Computed values

According to r²SCAN, TbSc4S5 (space group R-3m) has a coherence length ξ of the defect-free superconductor calculated with the r2SCAN functional of 519 nm, a λL (clean limit, r2SCAN) of 67 nm, a twice the first moment of the Eliashberg function α²F(ω) in r2SCAN of 258 meV² and an ω_log (r2SCAN) of 20.5 meV.